First-principles data

HSE06 on r2SCAN geometries predicts that an O atom (bonded to 1 In and 2 Ga; 3.33 Å from the defect) at an O vacancy holding one H (charge +1; as H on metal; the missing O was bonded to 1 In and 3 Zn; nearest metals Zn at 1.9 Å, Zn at 2.3 Å, In at 2.6 Å, Zn at 2.9 Å and Ga at 3.2 Å) in melt-quenched amorphous InGaZnO$_{4}$ (quench rate 270 K/ps) (remark: such values missed their lab check; a learned potential made the glass; includes a lasting rearrangement of the glass) has a C_Q(¹⁷O) of 5.13 MHz.